Simulation summary

Cs2Tl2Br3F3 (space group R3m)
functional: HSE
computed direct gap E_g,dir: 3.189 eV

tetragonal BaTiO3 (space group P4mm), at 5 GPa
functional: rigid-ion Morse (force field)
remark: doubtful
lowest zone-center optical phonon frequency (negative if imaginary): 200.3 cm^-1

Na2La2SbCl5 (space group I4/mmm), at 6 GPa
functional: PBE+D3(BJ)
lattice parameter a: 5.763 angstrom
cell parameter along the c axis: 16.63 angstrom
mass per unit volume: 3.744 g/cm3
avg. NN distance r_NN: 2.777 angstrom
d_min(Na–first shell): 2.959 angstrom
longest Na bond length in the first coordination shell: 3.355 angstrom

BaCaZr2O6 (space group P4/mmm)
functional: r²SCAN
computed E_gap: 3.81 eV

Li2CdSiSe4 (space group I-4)
functional: PBE+D4
bulk modulus B_0: 38 GPa

LiNbNCl (space group P-6m2), (0001)-plane biaxial strain: +2.4%
functional: r2SCAN+D3(BJ)
N(E) within ~0.2 eV of E_F: 0.513 states/eV per atom
E_strain: 16.58 meV per atom
mean in-plane stress (negative in compression): 8.211 GPa

PbAl2HfO6 (space group P4/mmm), on the lattice of BaAl2HfO6
functional: GGA-PBEsol
avg. NN distance r_NN: 1.991 angstrom
mean distance between the lead site and the 12 closest atoms: 2.770 angstrom

AuSn2In2 (space group C222)
functional: r²SCAN
cell volume per atom: 25.1 A^3/atom

Mg2Zn2S3Se (space group P3m1)
functional: r²SCAN
computed direct gap E_g,dir: 2.438 eV

Mo2Re2SSe7 (space group P3m1), at 6 GPa
functional: r2SCAN+rVV10
N(E) within ~0.4 eV of E_F: 0.509 states/eV per atom

PbZn4Se5 (space group R3m)
functional: PET-OMAD-S+D3(BJ) (machine-learned potential)
remark: without LO-TO splitting
maximum zone-center phonon frequency (no LO-TO splitting): 240 cm^-1

Sn7Ge3Pb2 (space group P3m1)
functional: GGA-PBE
ΔE_f: 0.09 eV atom⁻¹

Sr2HfO4 (space group I4/mmm), under 6 GPa pressure
functional: GGA-PBEsol
lattice parameter a: 4.016 angstrom
cell parameter along the c axis: 12.49 angstrom
mass per unit volume: 6.888 g/cm3
avg. NN distance r_NN: 2.121 angstrom
mean distance between the hafnium site and the 6 closest atoms: 2.028 angstrom

LaRu2P2 (space group I4/mmm), +1.2% biaxial strain in the (110) plane
functional: WC
N(E) within ~0.2 eV of E_F: 0.502 states/eV per atom
E_strain: 4.201 meV per atom
mean in-plane stress (negative in compression): 3.083 GPa

RhCo (space group Fd-3m)
functional: SevenNet-l3i5 (machine-learned potential)
Voigt–Reuss–Hill shear modulus: 82.61 GPa
VRH Young's modulus: 212.5 GPa
highest zone-center phonon frequency of the computed cell: 296.3 cm^-1
energy relative to the ordered R-3m structure: 4.911 meV per atom
ν_VRH: 0.286
polycrystalline P-wave velocity: 5.078 km/s

Al3As2PO12 (space group C2)
functional: GGA-PBE
cell volume per atom: 14.3 A^3/atom